At the LAK on r2SCAN geometries level, an O vacancy holding one H (charge 0; as H on metal; the missing O was bonded to 1 In, 1 Ga and 1 Zn; nearest metals Zn at 1.8 Å, In at 2.4 Å, Ga at 2.8 Å, In at 3.2 Å and Zn at 3.4 Å) in reduced-density amorphous InGaZnO<sub>4</sub> (ρ = 5.53 g cm⁻³) (remark: not checked against measurements; a learned potential made the glass; it may ionize in a larger cell; this form is never the stable one in HSE06) shows an RMS field spread σ<sub>B</sub> of the whole In, Ga and H EPR hyperfine pattern about its center of gravity of 589.6 mT, a standard deviation σ of the entire In, Ga and H hyperfine pattern in ESR after removing the nucleus with the largest contribution of 14.6 mT and a normalized participation ratio of the spin density (~170-atom cell) of 0.028. According to r2SCAN+rVV10, (La, Nb)-codoped t-ZrO<sub>2</sub> (P42/nmc) with dopants on 6.25% and 6.25% of cation sites, respectively (in-plane lattice fixed to the polar phase's (001) plane at -2% biaxial strain, most stable orientation of this phase, one Zr<sub>28</sub>La<sub>2</sub>Nb<sub>2</sub>O<sub>64</sub> special quasirandom structure) (remark: not checked against measurements) has a mean electronic dielectric constant of 5.13. At the dielectric-dependent r2SCAN hybrid on r2SCAN geometries level, Zn on Ge's site at the 30° Shockley partial in Ge (space group Fd-3m) (Burgers vector 1/6⟨112⟩, line along ⟨110⟩, glide plane (111), core structure: glide set, with its core atoms paired along the line, one defect per 16.1 Å of line) (remark: the same calculation in r2SCAN missed its lab check in Si; an electronic state is unsure) shows a binding energy to the dislocation in charge state -2 (positive = attractive) of 0.37 eV. According to transition-state theory on optB88-vdW//r2SCAN+rVV10, tricarbonyl(trimethylenemethane)ruthenium adsorbed on a full inhibitor layer of acetylacetone (enol) (bound by Hacac + OH* → C5H7O2* + H2O; 3.3 per nm²), less one molecule per cell, on amorphous HfO2 with 6.7 OH per nm² (1.19 nm² cell, gas at 10 Pa) (remark: not checked against measurements; one patch of a glass that a learned potential made; with estimated vibrations) has a log10 of the equilibrium site occupancy (fraction of sites) by the intact molecule at 250 °C, neglecting reactions of -8.1. At the r2SCAN+rVV10 level, MoCl5 adsorbed on a full inhibitor layer of butylphosphonic acid (bound by BuPO3H2 → PC4H10O3* + ½ H2; 5.9 per nm²), less one molecule per cell, on clean molybdenum (110) surface (surface cell area 1.54 nm²) (remark: the adsorbed precursor is ionized, so this holds only at about one per cell; the reference layer relaxed to a lower form) shows a shortest distance from the molecule's Cl to an inhibitor's H of 2.63 Å, an elevation of the precursor's Mo above the highest non-hydrogen atom of the undisturbed layer of 1.6 Å and a Bader net charge of the adsorbate of -0.83 e. At the HSE06 ΔSCF on r2SCAN+rVV10 geometries level, a C atom (in a molecule with no bond to the surface; bonded to 3 H and C; one of 4 alike) of intact adsorbed Si(OEt)4 on amorphous SiO2 with 4.1 OH per nm² (coverage 0.69 per nm²) (remark: not checked against measurements; one small patch, and a learned potential made the glass; the surface is metastable, as it has a lower form) shows a core-level C 1s binding-energy shift (relative to C bonded to 3 H and C in gaseous Si(OEt)4) of -0.01 eV. At the ωB97X-D3(BJ) level, gaseous thiophene shows a ZPVE of 1.840 eV. At the DFT-r2SCAN level, an O atom (bonded to 3 Ga; 4.00 Å from the defect) at interstitial H (charge +1; as a hydroxyl; nearest metals In at 2.5 Å, In at 2.7 Å, Ga at 3.0 Å, In at 3.2 Å and In at 3.3 Å) in amorphous In-Ga-Zn oxide (In:Ga:Zn = 1:4:1) (remark: not checked against measurements; a learned potential made the glass; without the cell's charged background, about 0.2 eV higher per unit of positive charge; with the core hole its sign may differ) shows an initial-state contribution to the O 1s binding energy shift from the average over O atoms in the defect-free film of 0.10 eV and a defect-induced initial-state shift in the O 1s binding energy of the same atom of -0.01 eV. At the r2SCAN + T-matrix and Boltzmann transport level, a Ca<sub>C</sub> center in diamond (C) (charge state -2, free-carrier scattering neglected) (remark: this method missed its lab check on dopants that give free carriers) shows a defect concentration n<sub>d</sub> that lowers κ<sub>L</sub> by 10% at 300 K of 1.7e+18 per cm³ and a defect concentration n<sub>d</sub> that lowers κ<sub>L</sub> by 50% at 300 K of 1.9e+19 per cm³. According to r2SCAN+rVV10, the band of the Ge-B stretch of BH2 bonded to two Ge (mixed with the skeletal bend at Ge bonded to B, Ge and two Si; the lower in wavenumber of 2 such; one mode per cell) at the reacting site after the step BH3(g) → BH2* + H* (at the two atoms of one dimer (bare Ge and bare Ge)) on pristine Si(001)(2×1) (2.4 nm² surface cell) (remark: not checked against measurements; this method's intensities are noisy on Si and Ge, and weak ones by twofold or more; the product may have lower forms) has an infrared intensity I<sub>⊥</sub> (per cell, field perpendicular to the surface plane) of 0.0 km/mol. At the rev-vdW-DF2 level, CH<sub>3</sub>CH<sub>2</sub>CH on Ru(10-11) (remark: some starts fell apart, so it may be short-lived) shows a minimum adsorbate–surface C–Ru distance of 2.06 Å, a minimum adsorbate–surface H–Ru distance of 1.76 Å, a longest C–H bond in the adsorbed species of 1.25 Å and a length of the longest C-C bond within the adsorbed species of 1.53 Å. At the transition-state theory on rev-vdW-DF2//r2SCAN+rVV10 level, the reaction PH3(g) → PH2* + H* (dissociative adsorption; PH2 goes to the Ga atom and H to the As atom) at two top atoms that surface each other across a trough (bare Ga and bare As) on unpassivated clean GaAs(110) surface (1.35 nm² supercell) (remark: r2SCAN+rVV10 missed its lab check on barriers) shows a log10(rate/s⁻¹) per free site from the gas at 1 Torr, 400 °C of 2.4, a log10(rate/s⁻¹) per free site from the gas at 1 Torr, 550 °C of 2.4, a log10(rate/s⁻¹) per free site from the gas at 1 Torr, 700 °C of 2.4, a log10 k (s⁻¹) for barrier crossing from the adsorbed state, 400 °C of 8.2, a log10 k (s⁻¹) for barrier crossing from the adsorbed state, 550 °C of 9.0 and a log10 k (s⁻¹) for barrier crossing from the adsorbed state, 700 °C of 9.5. At the r2SCAN+rVV10 level, HF adsorbed at the bare (110) facet of GaP (undissociated, 0.80 molecules/nm²) shows a Bader charge on the adsorbate (net, positive for electron loss) of -0.09 e and a vacuum level shift ΔE<sub>vac</sub> due to adsorption of 0.02 eV. At the r2SCAN+rVV10 level, one Xe atom in phosphorus-doped oxide (PSG) with 1 P per 8 Si (Si<sub>32</sub>P<sub>4</sub>O<sub>74</sub> cell) (static structure, most stable location in one simulation box, center-to-nearest-atom distance in undisturbed glass: 3.23 Å, shortest contact: Xe···O 3.30 Å) (remark: the glass is a bond-switching model) shows a net charge on the Xe atom by Bader partitioning of 0.04 e, a largest shift in position of a host atom of 0.12 Å and a ΔE<sub>strain</sub> of the amorphous host of 0.04 eV. At the CCSD(T)//ωB97X-D3(BJ) level, the gas-phase dissociative ionization e⁻ + nPrCHO → CH3CH2CH2CO + H⁺ + 2 e⁻ (parent molecule: butanal) shows a reaction threshold energy from thermochemistry at 0 K of 17.37 eV. According to PBE0-D3(BJ)/SMD//B3LYP-D4, the reaction of HF with SiH<sub>2</sub>(OH)(AsH<sub>2</sub>) in water to give SiH<sub>2</sub>F(OH) and AsH<sub>3</sub> (1 M in pure H2O, no dissociation, no explicit solvent waters) (remark: checked against only a few measurements; the continuum hydrates HF too weakly) has a ΔG<sub>rxn</sub> at 25 °C of -99.7 kJ/mol.